According to r2SCAN meta-GGA, Bi5Cu4S10 (C2/m) has an average net Bader charge per Bi atom of 1.31 e, an average net Bader charge per Cu atom of 0.58 e and an average net Bader charge per S atom of -0.89 e. At the r2SCAN meta-GGA level, NiPt6Al2 (Fmmm) shows an average net Bader charge per Ni atom of 0.26 e, an average net Bader charge per Pt atom of -0.80 e and an average net Bader charge per Al atom of 2.26 e. At the r²SCAN+rVV10 level, C10H13BrO2 (P21) shows an average net Bader charge per C atom of 0.17 e, an average net Bader charge per H atom of 0.05 e, an average net Bader charge per O atom of -1.12 e and an average net Bader charge per Br atom of -0.16 e. According to r2SCAN meta-GGA, HfPtSi2 (Cmcm) has an average net Bader charge per Hf atom of 1.63 e, an average net Bader charge per Pt atom of -2.41 e and an average net Bader charge per Si atom of 0.39 e. At the r2SCAN meta-GGA level, L21 TbAu2In shows an average net Bader charge per Tb atom of 1.68 e, an average net Bader charge per Au atom of -1.05 e and an average net Bader charge per In atom of 0.42 e. According to r2SCAN meta-GGA, Sr2RhHfO6 (C2/m) has an average net Bader charge per Sr atom of 1.63 e, an average net Bader charge per Rh atom of 1.67 e, an average net Bader charge per Hf atom of 2.63 e and an average net Bader charge per O atom of -1.26 e. At the r2SCAN meta-GGA level, Sr2Pd2Cu (C2/c) shows an average net Bader charge per Sr atom of 1.29 e, an average net Bader charge per Pd atom of -1.07 e and an average net Bader charge per Cu atom of -0.45 e. According to r²SCAN+rVV10, SrLaCuSeS2 (Cmcm) has an average net Bader charge per Sr atom of 1.54 e, an average net Bader charge per La atom of 1.86 e, an average net Bader charge per Cu atom of 0.33 e, an average net Bader charge per Se atom of -1.19 e and an average net Bader charge per S atom of -1.27 e. According to r2SCAN meta-GGA, CaCu4As2 (R-3m) has an average net Bader charge per Ca atom of 1.41 e, an average net Bader charge per Cu atom of 0.12 e and an average net Bader charge per As atom of -0.94 e. According to r2SCAN meta-GGA, Mg3Co2Ga7 (C2/c) has an average net Bader charge per Mg atom of 1.57 e, an average net Bader charge per Co atom of -1.08 e and an average net Bader charge per Ga atom of -0.36 e. According to r2SCAN meta-GGA, HfTiCAs (P-3m1) has an average net Bader charge per Hf atom of 1.82 e, an average net Bader charge per Ti atom of 1.62 e, an average net Bader charge per C atom of -2.10 e and an average net Bader charge per As atom of -1.34 e. At the r2SCAN meta-GGA level, Ni2S (C2/c) shows an average net Bader charge per Ni atom of 0.35 e and an average net Bader charge per S atom of -0.69 e.